AgLiSe (Cmme); MGGAC; hole mass (harmonic mean over directions): 0.547 m_e